* Nb6WPt in I4/mmm: PBEsol bulk modulus K 215 GPa